Calculated properties

compound & symmetry & system & observed & theory & remark & result \\
\hline
B2NP(11-20) surface & R3m, No. 160 & 8.7 Å thick & - & vdW-DF2 & - & EA 4.55 eV \\
VSi2 & - & thin film exposing the (0001) face, around 8 angstroms thick, outermost vanadium swapped out for tantalum & - & r2SCAN & - & work function φ 3.81 eV \\
InGa2Al2PAs4 & Cm & - & - & PET-OMAD-S (machine-learned potential) & - & G_VRH 34.18 GPa; aggregate Young's modulus Y (VRH) 87.25 GPa; highest Gamma-point phonon wavenumber of the calculated cell 406.8 1/cm; In3Al2PAs4–Ga3Al2PAs4 mixing energy (Cm endmembers as reference) 6.282 meV per atom \\
gamma-TiAl(110) surface & - & 8.0 Å thick & - & EAM (force field) & - & γ_surf 1.18 J/m² \\
YSc4N5(001) surface & I4/m, No. 87 & 9.1 Å thick & - & PBEsol & - & γ_surf 1.20 J/m² \\
Ti2Ag & I4/mmm & (001) surface, 6.0 Å film & - & LDA & - & average nearest-neighbor distance ⟨d_NN⟩ 2.800 Å; vertical distance between the film's topmost and bottommost nuclei 3.884 Å; shortest interatomic distance 2.800 Å \\
fcc Au(111) surface & - & 21.2 Å thick & Au (Fm-3m): mean surface energy 1.39 J/m² (polycrystal) & r2SCAN+D3(BJ) & doubtful: it includes the strain energy of another functional's geometry & γ_surf 1.21 J/m² \\
Si8C5Ge3 & P-4, No. 81 & substitutional As impurity at the Ge site (As_Ge) (site 1 of 2), 1 out of 6 & - & PET-MAD-S 1.6 (machine-learned potential) & - & substitution energy -0.49 eV \\
GeSb2Se4 & R3m & sheet, 1 layer & - & vdW-DF-cx & doubtful: the gap is so narrow that the bands may be crossed or inverted & computed minimum vertical band gap 0.381 eV \\
Ga2PAs(11-20) surface & P3m1, No. 156 & 3.9 Å thick & - & PBEsol & - & average nearest-neighbor distance ⟨d_NN⟩ 2.315 Å; vertical distance between the film's topmost and bottommost nuclei 2.544 Å; shortest interatomic distance 2.285 Å \\
CoNi3Si8 & C2/m, No. 12 & neutral Ni vacancy (V_Ni) (site 1 of 2), 36-atom supercell, referenced to the pure elements & - & LDA & doubtful: it includes the strain energy of another functional's geometry & formation energy 2.88 eV \\
BaPbZr2O6 & Pmm2, No. 25 & substitutional F impurity at the O site (F_O) (4-fold site), dopant: F, 8.33% & - & PBE & - & computed largest eigenvalue gap in the neighborhood of the Fermi level 3.430 eV; computed energy separation between the highest filled and lowest empty states 0.000 eV \\
WMo3Se3Te5 & Pm, No. 6 & - & - & PBE & - & near-Fermi-level density of states (DOS, window half-width ≈ 0.4 eV) 0.324 states/eV per atom \\
Ga2Al3P3As2 & R3m, No. 160 & - & - & PET-MAD-S 1.6 (machine-learned potential) & - & volume per atom 21.4 Å³ per atom \\
Ca2WMoO8 & C2, No. 5 & - & - & HSE06@PBE & - & computed largest eigenvalue gap in the neighborhood of the Fermi level 5.415 eV; computed energy separation between the highest filled and lowest empty states 5.415 eV \\
TiSe(001) surface & Pnma, No. 62 & 9.4 Å thick & - & PBE & - & near-Fermi-level density of states (DOS, window half-width ≈ 0.2 eV) 1.162 states/eV per atom \\
Sn2S3Te & P3m1 & neutral S vacancy (site 3 of 3), 24-atom cell & - & r2SCAN & - & near-Fermi-level density of states (DOS, window half-width ≈ 0.4 eV) 0.241 states/eV per atom \\
monoclinic ZrO2 & P21/c & (001) surface, 5.3 Å film & ZrO2 (phase not stated): electron affinity 2.4 eV & PBEsol & - & EA 3.20 eV \\
WMo3S8 & Pmm2, No. 25 & neutral Mo interstitial (Mo_i), 24 atoms per supercell & - & rev-vdW-DF2 & - & maximum change in position of a host atom 0.957 Å \\
Ti4C3N & Pm-3m, No. 221 & substitutional Zr impurity at the Ti site (Zr_Ti) (next to 4 C and 2 N), 1 out of 16 & - & PBEsol & - & unit cell dimension a 4.298 Å; mean dopant-site bond length (CN = 6) 2.208 Å; relative variation of the volume per atom 1.923 % \\
Fe3Co2Al & P4/mmm & (110) surface, 7.9 Å film & - & PBEsol & - & computed band gap 0.00 eV \\
ZrTiSi2 & P21/m, No. 11 & - & - & r2SCAN+rVV10 & - & near-Fermi-level density of states (DOS, window half-width ≈ 0.4 eV) 0.345 states/eV per atom \\
Nb3MoCN2 & I4mm, No. 107 & - & - & LAK & - & near-Fermi-level density of states (DOS, window half-width ≈ 0.4 eV) 0.498 states/eV per atom \\
La2OS2(010) surface & Pnma, No. 62 & 8.1 Å thick & - & PBEsol & - & ionization energy 4.35 eV \\